Computed values

A neutral barium monovacancy (V_Ba) (site 1 of 2) in Ba3 Ca1 F8 (space group No. 139) (24-atom simulation cell, with respect to the elemental phases) was studied in SevenNet-0 (machine-learned potential), where its defect formation enthalpy ΔH_f equals 12.43 eV.
Within BLYP, neutral interstitial bismuth (Bi_i) in Bi1 Cu6 O8 (space group No. 225) (30-atom simulation cell, with respect to the elemental phases) (remark: doubtful: it includes the strain energy of another functional's geometry) is found to have a defect formation enthalpy ΔH_f of 2.09 eV.